Simulation summary

Cu3Mn3Se8 (R-3m), ferromagnetic alignment
functional: HISS
magnetic moment per atom: 0.6 Bohr magnetons per atom

CsF6Mn (R-3m)
functional: r²SCAN
magnetic moment per atom: 0.2 Bohr magnetons per atom

S6TiVZr (P3m1), using the HfZrVS6 cell parameters
functional: PBEsol
magnetic moment per atom: 0.1 Bohr magnetons per atom

CoFeIn (P3m1)
functional: r²SCAN
magnetic moment per atom: 1.3 Bohr magnetons per atom

HfZrIr2Co2In2 (P-4m2)
functional: r²SCAN
magnetic moment per atom: 0.3 Bohr magnetons per atom

Cr2N8Sr3 (R-3m)
functional: HLE17
magnetic moment per atom: 0.5 Bohr magnetons per atom

MoPO5 (C2/c), at 6 GPa
functional: HSE06
magnetic moment per atom: 0.1 Bohr magnetons per atom

PuRhIn (P-62m)
functional: HSE06
remark: not the ground state
magnetic moment per atom: 1.8 Bohr magnetons per atom